When cubic Cs2LiFeCl6 in Fm-3m is calculated with r²SCAN+rVV10 (remark: not the ground state), the maximum spin magnetic moment on a single atom is 4.069 μB.